First-principles data

Task: estimate the DFT (r2SCAN) result for Ag₃SbS₂TeSe [P1].
Answer: ω_max(Γ) of the simulation cell 327.6 cm-1 and energy relative to the composition-weighted average of Ag₃SbS₂Se₂ and Ag₃SbS₂Te₂ in their C2 forms 2.426 meV atom⁻¹